Calculated properties

(0001) face of beta-Si<sub>3</sub>N<sub>4</sub> carrying 6.0 silicon-hydrogen bonds and 6.0 NH groups per square nanometre, reaction Si-H* + MoCl5 → Si-MoCl4* + HCl, 1.50 nm² of surface per supercell
functional: HSE06-D3(BJ)//r2SCAN+rVV10
remark: r2SCAN+rVV10 missed its lab check on barriers; an approximate top, which may be no true saddle
TS energy relative to separated reactants: 0.21 eV

amorphous HfO<sub>2</sub> (6.7 OH per nm²) with Mo(NtBu)2(NMe2)2 chemisorbed at a surface O-H site as O-Mo(NtBu)2(NMe2)* after loss of one dimethylamine molecule, reaction Mo(NtBu)2(NMe2)* + H2 → MoH(NtBu)2* + HNMe2, 2.39 nm² of surface per supercell
functional: r2SCAN+rVV10
remark: not checked against measurements; one patch of a glass that a learned potential made
TS energy relative to separated reactants: 1.19 eV
reaction energy with the products still adsorbed, referenced to the separated reactants: -0.09 eV
ΔE<sub>r</sub> for non-interacting reactants going to non-interacting products: 0.87 eV
energy cost of desorbing the volatile by-product: 0.96 eV

bare (0001) face of ruthenium, reaction [C3H4F3S]* + HfCl4 → Cl* + [C3H4F3S]HfCl3 at a full inhibitor layer of CF3C2H4SH (bound by CF3C2H4SH → C3H4SF3* + ½ H2; 5.7 per nm²), less one molecule per cell,, 1.57 nm² of surface per supercell
functional: rev-vdW-DF2//r2SCAN+rVV10
remark: not checked against measurements; from a constrained structure, not a true saddle; the products lie above the transition state; the reference layer relaxed to a lower form; the top may be a constrained point on the way into the layer
TS energy relative to separated reactants: 0.54 eV

bare (110) face of tungsten, reaction HfCpCl3 → Hf(C5H5)Cl2* + Cl* (HfCpCl3 = trichloro(cyclopentadienyl)hafnium) at a full inhibitor layer of aniline (bound by aniline → C6H6N* + ½ H2; 2.7 per nm²), 1.48 nm² of surface per supercell
functional: optB88-vdW//r2SCAN+rVV10
remark: not checked against measurements; the top may be a constrained point on the way into the layer
TS energy relative to separated reactants: -0.70 eV

clean TiN (100) facet, reaction C4H7O* + H2O → butanal + OH* at a full inhibitor layer of butanal (bound by butanal → C4H7O* + ½ H2; 5.6 per nm²), 1.78 nm² of surface per supercell
functional: RPBE//r2SCAN+rVV10
remark: r2SCAN+rVV10 missed its lab check on layers' densities and losses
TS energy relative to separated reactants: -0.29 eV
energy of the separated products relative to the separated reactants, with surface annealing: -1.57 eV

a-SiO<sub>2</sub> with a surface OH coverage of 4.1 per nm², reaction [C6H5O]* + MoO2Cl2 → Cl* + [C6H5O]MoO2Cl at a full inhibitor layer of phenol (bound by phenol + OH* → C6H5O* + H2O; 4.1 per nm²), less one molecule per cell,, 1.45 nm² of surface per supercell
functional: r2SCAN+rVV10
remark: not checked against measurements; one patch of a glass that a learned potential made; the slab has a lower form
TS energy relative to separated reactants: 1.21 eV
energy barrier with respect to the adsorbed state: 1.80 eV
reaction energy with the products still adsorbed, referenced to the separated reactants: 0.25 eV
ΔE<sub>r</sub> for non-interacting reactants going to non-interacting products: 0.76 eV

a-MoO<sub>3</sub> with 4.1 OH/nm² (Mo native oxide model), reaction O-H* + HfCl4 → O-HfCl3* + HCl at a full inhibitor layer of ethanol (bound by EtOH + OH* → C2H5O* + H2O; 3.4 per nm²), less one molecule per cell,, 1.46 nm² of surface per supercell
functional: optB88-vdW//r2SCAN+rVV10
remark: not checked against measurements; from a constrained structure, not a true saddle; one patch of a glass that a learned potential made; the products lie above the transition state
TS energy relative to separated reactants: -0.75 eV
ΔE<sub>TS</sub> = E<sub>TS</sub>(with inhibitor) − E<sub>TS</sub>(without inhibitor), best site on each surface: -0.09 eV

bare (111) face of copper, reaction [C4H9S]* + SiH2(NEt2)2 → NEt2* + [C4H9S]SiH2(NEt2) (SiH2(NEt2)2 = bis(diethylamino)silane) at a full inhibitor layer of butanethiol (bound by BuSH → C4H9S* + ½ H2; 6.1 per nm²), 1.48 nm² of surface per supercell
functional: optB88-vdW//r2SCAN+rVV10
remark: not checked against measurements; a surface atom is drawn up, over an unknown barrier; from a constrained structure, not a true saddle
TS energy relative to separated reactants: 2.35 eV
energy barrier with respect to the adsorbed state: 3.05 eV